Calculated properties

1. KFeF₅ (P4/mmm): r2SCAN+U ΔHf -2.50 eV/atom
2. VReMn (I4mm): r2SCAN ΔHf -0.17 eV/atom
3. CeGdSc₂O₆ (P2₁/m): r2SCAN+U ΔHf -3.89 eV/atom
4. Li3TaO4 (P2/c): PBE ΔHf -2.50 eV/atom
5. CaMgSe₂ (R3̄m): r2SCAN ΔHf -1.87 eV/atom
6. ThPt2Sn2 (P4/nmm): r2SCAN ΔHf -0.86 eV/atom
7. Fe₃VO₆ (Pna2₁): r2SCAN ΔHf -1.91 eV/atom
8. YCoCl6 (R3): r2SCAN+rVV10 ΔHf -1.76 eV/atom
9. AgCr₂OF₅ (P4/mbm): r2SCAN+U ΔHf -2.44 eV/atom
10. V₂SI₂ (I4mm): r2SCAN+rVV10 ΔHf -0.76 eV/atom
11. NiMn₃Fe₄O₁₂ (R32): r2SCAN+U ΔHf -1.72 eV/atom
12. Mn₄Co₄BP₃ (Pmn2₁): r2SCAN ΔHf -0.54 eV/atom